Simulation summary

According to rev-vdW-DF2, S_Ti in C49-TiSi2(021) (Si termination, site depth 1.0 Å) (setting a < c < b, S not retained on the lattice site) (remark: the real surface would probably be partly covered by its own adatoms; metastable, as the impurity lies lower away from the site) has a z(S) − z(top atoms of clean surface) of 0.87 Å, an off-site displacement of S of 2.05 Å, a nearest S–Si separation of 2.21 Å, a net Bader charge of S of -1.09 e and a Δr_max (host atoms) of 0.66 Å.

According to rev-vdW-DF2, S at a subsurface interstitial site of the Al/Rh-terminated RhAl(110) surface (S: 1.3 at./nm², strongest-binding site 2.15–4.3 Å deep) (remark: metastable, as a structure with a displaced host atom lies lower) has a z(S) − z(top atoms of clean surface) of -2.97 Å, a nearest S–Al separation of 2.15 Å, a nearest S–Rh separation of 2.20 Å and a net Bader charge of S of -1.11 e.

According to rev-vdW-DF2, the saddle point for S migration into the Ru(10-11) surface (1.5 S atoms/nm², between the most stable surface site and the most stable site 2.15–4.3 Å below the surface) (remark: the saddle leads to a state with a displaced host atom) has a z(S) − z(top atoms of clean surface) of -1.27 Å, a nearest S–Ru separation of 2.18 Å and a net Bader charge of S of -0.37 e.

At the rev-vdW-DF2 level, subsurface interstitial S under the Al-terminated Al3Ti(110) surface (1.4 S atoms/nm², most stable site 2.15 to 5 Å deep) (remark: metastable, as a structure with a displaced host atom lies over 1 eV lower) shows a z(S) − z(top atoms of clean surface) of -5.19 Å, a nearest S–Ti separation of 2.19 Å, a nearest S–Al separation of 2.27 Å and a net Bader charge of S of -2.12 e.

At the rev-vdW-DF2 level, S/CoSi2(110) (Co–Si-terminated surface) (S coverage 1.2 atoms/nm², lowest-energy site) shows a z(S) − z(top atoms of clean surface) of 1.48 Å, a nearest S–Co separation of 2.22 Å, a nearest S–Si separation of 2.34 Å and a net Bader charge of S of -0.86 e.